Computed values

Compound  Symmetry  Functional  Frequency of the highest phonon mode [1/cm]
H₄MgNa₂  No. 142  DFT-r2SCAN  1555